Simulation summary

| crystal | symmetry | case | method | thermoelectric power at room temperature and a carrier density of 1e+18 cm⁻³ [μV/K] | thermoelectric power at room temperature and a carrier density of 1e+19 cm⁻³ [μV/K] | thermoelectric power at room temperature and a carrier density of 1e+20 cm⁻³ [μV/K] |
|---|---|---|---|---|---|---|
| PtIn8O8 | Fm-3m | electrons | r2SCAN + spin-orbit coupling | -238 | -86 | -24 |
| BaCu2SiS4 | I222 | conduction electrons | HSE06 + spin-orbit coupling | -390 | -201 | -63 |